According to r2SCAN + spin-orbit coupling, electrons in Al2SnO4 [Ama2] has a max. power factor/τ (T = 300 K) of 14 ×10¹⁰ W/(m K² s), a max. power factor/τ (T = 600 K) of 31 ×10¹⁰ W/(m K² s) and a max. power factor/τ (T = 900 K) of 43 ×10¹⁰ W/(m K² s).

According to r2SCAN + spin-orbit coupling, p-type conduction in SbScTe<sub>3</sub> [No. 62] (remark: The undoped crystal's own electrons and holes change the coefficient by 10 μV/K or more up to 10¹⁸ per cm³ at 600 K and up to 10¹⁹ at 900 K, and the second set's often at heavier doping and lower temperature too. Those values hang on the gap, and on giving electrons and holes the same relaxation time. r2SCAN usually makes a gap too narrow. HSE06 gives these bands a gap of 0.95 eV) has a max. power factor/τ (T = 300 K) of 6.5 ×10¹⁰ W/(m K² s), a max. power factor/τ (T = 600 K) of 13 ×10¹⁰ W/(m K² s) and a max. power factor/τ (T = 900 K) of 19 ×10¹⁰ W/(m K² s).